| crystal | symmetry | theory | VB spin splitting [meV] | k-linear spin-splitting coefficient of the valence band [eV Å] | conduction-band spin splitting [meV] | conduction-band spin-splitting coefficient α [eV Å] |
|---|---|---|---|---|---|---|
| Br$_{8}$Mg$_{3}$Rb$_{2}$ | C2/m, no. 12 | r2SCAN + spin-orbit coupling | 0.00 | 0.00 | 0.00 | 0.00 |